Formula & Space group & Case & Functional & Result \\
\hline
InAg$_2$Pt & #119 & - & AM05 & formation energy -0.18 eV/atom \\
Sn$_2$Ca & #164 & under uniaxial strain of +4.5% in the [11$\bar{2}$0] direction, other dimensions fixed & LDA & uniaxial stress σ (positive in tension) 3.016 GPa \\